gas-phase oxidative addition of H2 to IrCl3 to form IrH2Cl3
functional: PW6B95-D3(BJ)//ωB97X-D3(BJ)
remark: the same calculation in ωB97M-V missed its lab check on activation energies; DFT didn't confirm the whole path; strong spin-orbit coupling is left out
transition-state enthalpy at 298 K (relative to the separated reactants, singlet path, step 2 of 2): -22.4 kJ/mol

gas-phase oxygen transfer Ru(PhEt) + N2O → RuO(PhEt) + N2, PhEt: ethylbenzene
functional: ωB97M-V//ωB97X-D3(BJ) (ωB97X-V for some structures)
remark: this method missed its lab check on activation energies; a lower saddle may exist
transition-state enthalpy at 298 K (relative to the separated reactants, triplet path, step 2 of 2): -79.9 kJ/mol